Simulation summary

RPBE//r2SCAN+rVV10 gives the reaction O-H* + BCl3 + H2O → O-BCl2* + HCl + H2O (first ligand exchange) on (101) surface of α-cristobalite SiO₂ with 4.9 Q³ silanols per nm² (in-plane supercell area of 1.63 nm²) (remark: r2SCAN+rVV10 missed its lab check on barriers) a reaction barrier measured from an intermediate of 0.28 eV, a TS energy relative to isolated reactants of -0.03 eV, a reverse barrier from an intermediate of 0.51 eV and an overall ΔE‡ including the desorption step (greatest rise from any state to any that follows it) of 0.28 eV.